## rhombohedral LiCr5Se8 (R3m)
DFT (r2SCAN) results
magnetic moment: 1.07 Bohr magnetons per atom

## monoclinic UO2(O2)·4H2O (C2/c)
DFT (r2SCAN) results
magnetic moment: 0.00 Bohr magnetons per atom

## tetragonal KRuO4 (I41/a)
DFT (PBE) results
magnetic moment: 0.17 Bohr magnetons per atom

## cubic RbAuI2 (Pa-3)
r2SCAN+rVV10 results
magnetic moment: 0.00 Bohr magnetons per atom

## trigonal Na5Fe4O9 (P-3m1)
r2SCAN+U results
remark: the magnetic order is undecided
magnetic moment: 0.60 Bohr magnetons per atom

## monoclinic CsNi2F8 (P2/m)
r2SCAN+U results
remark: the magnetic order is undecided
magnetic moment: 0.09 Bohr magnetons per atom

## monoclinic YMn2O4 (P2/m)
r2SCAN+U results
magnetic moment: 0.00 Bohr magnetons per atom

## CrCoPt2 (P4/mmm)
DFT (r2SCAN) results
magnetic moment: 0.30 Bohr magnetons per atom

## hexagonal K2TeO3 (P63)
DFT (PBE) results
magnetic moment: 0.00 Bohr magnetons per atom

## orthorhombic K2TlVO4 (Ccc2)
DFT (r2SCAN) results
magnetic moment: 0.00 Bohr magnetons per atom

## cubic Ba2VWO6 (Fm-3m)
hybrid DFT (HSE06) results
magnetic moment: 0.00 Bohr magnetons per atom

## orthorhombic ordered HgGe0.5Si0.5O3 (Pmn21)
DFT (r2SCAN) results
magnetic moment: 0.00 Bohr magnetons per atom

## tetragonal VO2 (P4/nmm)
r2SCAN+U results
magnetic moment: 0.00 Bohr magnetons per atom

## KEuTi2O6 (Cm)
DFT (r2SCAN) results
magnetic moment: 0.60 Bohr magnetons per atom

## CuPt-ordered In0.5Ga0.5Sb
r2SCAN+rVV10 results
magnetic moment: 0.00 Bohr magnetons per atom

## hexagonal RbCoCl3 (P63/mmc)
r2SCAN+rVV10 results
magnetic moment: 0.00 Bohr magnetons per atom

## tetragonal K3UO2F5 (I41/a)
DFT (r2SCAN) results
magnetic moment: 0.00 Bohr magnetons per atom

## hexagonal K2MnF6
DFT (PBE) results
magnetic moment: 0.00 Bohr magnetons per atom

## NaLi3Cl4 (P-43m)
DFT (PBE) results
magnetic moment: 0.00 Bohr magnetons per atom

## hexagonal ScCl3 (P63/m)
r2SCAN+D4 results
magnetic moment: 0.00 Bohr magnetons per atom

## monoclinic KTa(PO4)2 (C2/m)
DFT (r2SCAN) results
magnetic moment: 0.00 Bohr magnetons per atom

## orthorhombic TiAuIn (Cmcm)
DFT (r2SCAN) results
magnetic moment: 0.00 Bohr magnetons per atom

## rhombohedral Ba2BiNbO6 (R-3)
DFT (r2SCAN) results
magnetic moment: 0.00 Bohr magnetons per atom

## monoclinic BaMn7O12 (Pm)
DFT (r2SCAN) results
magnetic moment: 0.05 Bohr magnetons per atom

## orthorhombic ordered Sr0.5Ca0.5HfO3 (Pmc21)
DFT (r2SCAN) results
magnetic moment: 0.00 Bohr magnetons per atom

## orthorhombic PbSiS3 (Cmce)
DFT (r2SCAN) results
magnetic moment: 0.00 Bohr magnetons per atom

## cubic Pt7AgB (F-43m)
DFT (r2SCAN) results
magnetic moment: 0.00 Bohr magnetons per atom

## orthorhombic LiBO2 (Cmc21)
r2SCAN+rVV10 results
magnetic moment: 0.00 Bohr magnetons per atom

## CuCl2 (Cc)
r2SCAN+rVV10 results
magnetic moment: 0.00 Bohr magnetons per atom

## orthorhombic MoMn2B2C (Cmmm)
DFT (PBE) results
magnetic moment: 0.00 Bohr magnetons per atom

## trigonal Li7Pb2 (P-3m1)
DFT (r2SCAN) results
magnetic moment: 0.00 Bohr magnetons per atom

## cubic Fe2CuSi (F-43m)
DFT (r2SCAN) results
magnetic moment: 0.00 Bohr magnetons per atom